{"compound": "trigonal O3Tb2 (0001) surface", "space_group": "P-3m1", "system": "5.8 Å slab", "method": "DFT-PBEsol", "density of states N(E) averaged over approximately EF ± 0.2 eV [states/eV per atom]": 2.869, "near-EF spin polarization [%]": -100, "highest spin moment of any atom [μ_B]": 5.801}
{"compound": "orthorhombic Mo11Ti (010) surface", "space_group": "Cmmm", "system": "13.2 Å slab", "method": "hybrid DFT (HSE06)", "density of states N(E) averaged over approximately EF ± 0.2 eV [states/eV per atom]": 0.530}
{"compound": "rhombohedral Nb3Te8V", "space_group": "R-3m", "system": "isolated sheet, 2-layer slab", "method": "r2SCAN+D3(BJ)", "remark": "not the ground state", "density of states N(E) averaged over approximately EF ± 0.2 eV [states/eV per atom]": 0.329, "near-EF spin polarization [%]": 14.93, "highest spin moment of any atom [μ_B]": 2.010}
{"compound": "monoclinic AgCl6InRb", "space_group": "C2", "method": "DFT (r2SCAN)", "density of states N(E) averaged over approximately EF ± 0.2 eV [states/eV per atom]": 0.606}
{"compound": "Zr5In", "space_group": "Cmmm", "system": "(010) surface, 20.4 Å film", "method": "HISS", "density of states N(E) averaged over approximately EF ± 0.2 eV [states/eV per atom]": 1.066}
{"compound": "TiTaB3", "space_group": "Cmcm", "method": "DFT (r2SCAN)", "density of states N(E) averaged over approximately EF ± 0.2 eV [states/eV per atom]": 0.154}
{"compound": "tetragonal AlMoTi2 (110) surface", "space_group": "P4/mmm", "system": "6.8 Å slab", "method": "DFT-PBEsol", "density of states N(E) averaged over approximately EF ± 0.2 eV [states/eV per atom]": 1.130}
{"compound": "Cs2RbNbOF5", "space_group": "I4mm", "method": "r2SCAN+D3(BJ)-ATM", "remark": "doubtful: the average over energy may be far from the value at the Fermi level itself, and can even change the other way", "density of states N(E) averaged over approximately EF ± 0.2 eV [states/eV per atom]": 0.551}
{"compound": "rhombohedral Ag2Al2Co (11-20) surface", "space_group": "R3m", "system": "4.2 Å slab", "method": "DFT-PBEsol", "density of states N(E) averaged over approximately EF ± 0.2 eV [states/eV per atom]": 0.765, "near-EF spin polarization [%]": -24.78, "highest spin moment of any atom [μ_B]": 1.598}
{"compound": "tetragonal Al5Ni2RuTi2 (101) surface", "space_group": "P4/mmm", "system": "5.7 Å slab", "method": "DFT-PBEsol", "density of states N(E) averaged over approximately EF ± 0.2 eV [states/eV per atom]": 0.770}
{"compound": "hexagonal Cu3Zr (0001) surface", "space_group": "P63/mmc", "system": "6.3 Å slab", "method": "hybrid DFT (HSE06)", "density of states N(E) averaged over approximately EF ± 0.2 eV [states/eV per atom]": 0.729}
{"compound": "tetragonal HfScZn2 (110) surface", "space_group": "P4/mmm", "system": "4.6 Å slab", "method": "DFT (r2SCAN)", "density of states N(E) averaged over approximately EF ± 0.2 eV [states/eV per atom]": 1.254}